Q: What does PBE0@PBE give for willemite-II Si3N4?
A: The computed band gap is 6.24 eV.
In the lab, Si3N4 (amorphous) shows a band gap of 5.0 eV (298 K).